First-principles data

copper dialuminide in I4/mcm, chlorine trapped by the copper vacancy, Cl adjacent to 4 Al and 2 Cu, one Al_Cu antisite formed by Al vacating its own site
functional: r2SCAN meta-GGA
remark: not checked against measurements
binding energy of interstitial chlorine to the vacancy excluding ZPE (positive for attraction): 0.73 eV
vacancy trapping energy of interstitial chlorine with zero-point correction (positive when trapping is favorable): 0.73 eV

AlSc in Pm-3m, chlorine trapped by the scandium vacancy, Cl adjacent to 1 Al and 4 Sc, one Al_Sc antisite formed by Al vacating its own site
functional: r2SCAN+rVV10 on rescaled r2SCAN geometries
remark: not checked against measurements
binding energy of interstitial chlorine to the vacancy excluding ZPE (positive for attraction): 1.11 eV
energy released when the vacancy captures an interstitial Cl atom (positive if exothermic, with r²SCAN zero-point correction): 1.12 eV

AuAl2 in Fm-3m, Cl trapped at a vacancy of Au, Cl next to 8 Al
functional: PBEsol on rescaled r2SCAN geometries
remark: not checked against measurements; it has a very soft mode at the vacancy, so its vibrations are rough
energy released when the vacancy captures an interstitial Cl atom (positive if exothermic, with r²SCAN zero-point correction): 2.56 eV

ruthenium aluminide in Pm-3m, chlorine trapped by the aluminum vacancy, Cl coordinated by 8 Ru and 6 Al
functional: r2SCAN meta-GGA
remark: not checked against measurements; the lone vacancy reconstructs, with one Ru atom moved from its own site to a site of Al
binding energy of interstitial chlorine to the vacancy excluding ZPE (positive for attraction): 4.17 eV
vacancy trapping energy of interstitial chlorine with zero-point correction (positive when trapping is favorable): 4.21 eV

AlIr in Pm-3m, chlorine trapped by the iridium vacancy, Cl coordinated by 8 Al and 1 Ir
functional: RPBE on rescaled r2SCAN geometries
remark: not checked against measurements; the real crystal is probably full of vacancies, unlike this ideal one; the small cell strains the interstitial, raising its energy
binding energy of interstitial chlorine to the vacancy excluding ZPE (positive for attraction): 4.22 eV
energy released when the vacancy captures an interstitial Cl atom (positive if exothermic, with r²SCAN zero-point correction): 4.27 eV

rhodium aluminide in Pm-3m, chlorine trapped by the aluminum vacancy, Cl coordinated by 8 Rh and 6 Al
functional: r2SCAN meta-GGA
remark: not checked against measurements; the small cell strains the interstitial, raising its energy
binding energy of interstitial chlorine to the vacancy excluding ZPE (positive for attraction): 4.35 eV
vacancy trapping energy of interstitial chlorine with zero-point correction (positive when trapping is favorable): 4.39 eV

tantalum in Im-3m, Cl–vacancy complex, Cl at a site neighboring 5 Ta
functional: r2SCAN meta-GGA
remark: not checked against measurements
binding energy of interstitial chlorine to the vacancy excluding ZPE (positive for attraction): 3.05 eV
vacancy trapping energy of interstitial chlorine with zero-point correction (positive when trapping is favorable): 3.07 eV

NiSi in Pnma, Cl trapped at a vacancy of Ni, Cl next to 5 Ni and 1 Si, one Si atom moved from its own site to a site of Ni
functional: r2SCAN meta-GGA
remark: not checked against measurements; the small cell strains the interstitial, raising its energy
binding energy of interstitial chlorine to the vacancy excluding ZPE (positive for attraction): 2.08 eV
vacancy trapping energy of interstitial chlorine with zero-point correction (positive when trapping is favorable): 2.07 eV